Calculated properties

[HSE06] monoclinic BaAs2O6 in No. 15, -1.5% uniaxial strain parallel to [001]: theoretical band gap = 5.09 eV
[LDA] hexagonal CaRh5 in No. 191: theoretical band gap = 0.00 eV
[HSE06] hexagonal CaRh3Ge2 in No. 191, -1% uniaxial strain parallel to [0001]: theoretical band gap = 0.00 eV
[HISS] monoclinic NbWCo3 in No. 9: theoretical band gap = 0.00 eV